{"formula": "α-AlF3(01-12) with one extra AlF3 formula unit", "case": "reaction Al(PEt3)* + 3 F* → AlF3(PEt3)(g) at the added Al atom (originally bonded to 5 F), 1.92 nm² surface cell", "xc": "ωB97M-V//r²SCAN+rVV10", "remark": "not checked against measurements; a state may be metastable", "energy to desorb the etch product [eV]": 2.80}